First-principles data

Formula; Symmetry; System; Theory; Remark; Result
rhombohedral LaAlO3; No. 167; La-site Sr (SrLa), Δμi = 0 for all elements, relative to the elemental phases; rev-vdW-DF2 with HSE06 band edges; not checked against measurements; "midgap formation energy 1.70 eV; preferred defect charge q with the electron chemical potential at mid-gap -1 e"
Ga7AlAs8; F-43m; Ge on Ga's site, an ordered alloy, on the 4a site with 4 As neighbours at a mean 2.46 Å, with the pure elements as reservoirs; rev-vdW-DF2 with HSE06 band edges; not checked against measurements; "midgap formation energy 0.94 eV; preferred defect charge q with the electron chemical potential at mid-gap 1 e"
orthorhombic Sb2Se3; No. 62; Se-site B (BSe), at the 4c position, 5 × Sb at ⟨d⟩ = 3.00 Å, Δμ = 0 for every species exchanged, relative to its elemental phase; r²SCAN+rVV10 with HSE06 band edges; not checked against measurements; "midgap formation energy 2.02 eV; preferred defect charge q with the electron chemical potential at mid-gap 3 e"
monoclinic indium aluminum nitride (InAl7N8); No. 8; In-site Li (LiIn), ordered alloy, chemical potentials referenced to the elemental phases; rev-vdW-DF2 with HSE06 band edges; "an unsure finite-size correction; not checked against measurements"; "midgap formation energy 0.71 eV; preferred defect charge q with the electron chemical potential at mid-gap -2 e"
luzonite Ga3AlAs4; -; As-site Si (SiAs), ordered alloy, chemical potentials referenced to the elemental phases; rev-vdW-DF2 with HSE06 band edges; not checked against measurements; "midgap formation energy 1.13 eV; preferred defect charge q with the electron chemical potential at mid-gap -1 e"
α-Bi2Te3; -; Bi-site Be (BeBi), Δμi = 0 for all elements, relative to the elemental phases; r²SCAN+rVV10 with HSE06 band edges; not checked against measurements; "midgap formation energy 0.61 eV; preferred defect charge q with the electron chemical potential at mid-gap -1 e"
cristobalite-like GeSe2; No. 122; Mo interstitial (Mo_i), Δμi = 0 for all elements, relative to the elemental phases; HSE06; "a lower state may be missing; a hybrid suits this metal reservoir poorly; not checked against measurements"; "midgap formation energy 1.85 eV; preferred defect charge q with the electron chemical potential at mid-gap 1 e; E_f(q = +3, EF = E_VBM) -1.00 eV; E_f(q = +2, EF = E_VBM) -0.57 eV; E_f(q = +1, EF = E_VBM) 0.63 eV; E_f(q = 0, EF = E_VBM) 2.25 eV"
2H-MoTe2; P63/mmc; interstitial Ag, with the pure elements as reservoirs; r²SCAN+rVV10 with HSE06 band edges; "a lower state may be missing; not checked against measurements"; "midgap formation energy 1.35 eV; preferred defect charge q with the electron chemical potential at mid-gap 1 e"
zircon (ZrSiO4); -; Si-site Cd (CdSi), Δμi = 0 for all elements, relative to the elemental phases; HSE06; not checked against measurements; "midgap formation energy 9.02 eV; preferred defect charge q with the electron chemical potential at mid-gap -2 e; E_f(q = +2, EF = E_VBM) 8.71 eV; E_f(q = +1, EF = E_VBM) 9.55 eV; E_f(q = -2, EF = E_VBM) 15.48 eV"
cubic gallium aluminum phosphide (GaAl3P4); No. 215; Ga-site Fe (FeGa), ordered alloy, chemical potentials referenced to the elemental phases; HSE06; "a hybrid suits this metal reservoir poorly; not checked against measurements"; "midgap formation energy 1.19 eV; preferred defect charge q with the electron chemical potential at mid-gap -1 e; E_f(q = 0, EF = E_VBM) 1.32 eV; E_f(q = -1, EF = E_VBM) 2.34 eV"
cubic calcium fluoride (CaF2); No. 225; Ca-site Pb (PbCa), Δμi = 0 for all elements, relative to the elemental phases; r²SCAN with HSE06 band edges; not checked against measurements; "midgap formation energy 5.35 eV; preferred defect charge q with the electron chemical potential at mid-gap 0.00 e"
monoclinic Al7BN8; No. 8; Fe interstitial (Fe_i), ordered alloy, chemical potentials referenced to the elemental phases; r²SCAN with HSE06 band edges; "a lower state may be missing; not checked against measurements"; "midgap formation energy 3.11 eV; preferred defect charge q with the electron chemical potential at mid-gap 1 e"